Simulation summary

a collision-limit estimate on PBE0-D3(BJ) predicts that the gas-phase reaction Al(acnac)3 → Al(acnac)2 + acnac (acnac: 4-methylamino-3-penten-2-onato) (remark: not checked against measurements) has a log₁₀ of the upper-bound high-pressure-limit rate coefficient in s⁻¹ at 200 °C of -18.6, a log₁₀ of the upper-bound high-pressure-limit rate coefficient in s⁻¹ at 300 °C of -11.4 and a log₁₀ of the upper-bound high-pressure-limit rate coefficient in s⁻¹ at 400 °C of -6.4.